Simulation summary

DFT-PBEsol predicts that Pb3InO (space group Pm-3m) has a ρ_calc of 10.08 g/cc, a mean nearest-neighbor separation of 2.699 angstrom, a unit-cell parameter a of 4.985 angstrom and a ⟨d⟩ from the Pb site to its 2 NNs of 2.493 angstrom.

DFT (r2SCAN) gives ordered Mg0.25Zn0.75Te0.25S0.5Se0.25 (space group Amm2) a ρ_calc of 4.367 g/cc, a mean nearest-neighbor separation of 2.431 angstrom, a unit-cell parameter a of 4.022 angstrom, a lattice parameter b of 8.156 angstrom, a unit cell dimension c of 11.39 angstrom and an average nearest-neighbor distance around S (CN = 4) of 2.403 angstrom.